Computed values

In2Ga4PSb5 in P3m1 was studied in MACE-MPA-0 (machine-learned potential), where its elastic modulus C<sub>44</sub> equals 20.84 GPa, its ν<sub>H</sub> equals 0.292 and its Vickers hardness predicted by an empirical model equals 3.507 GPa.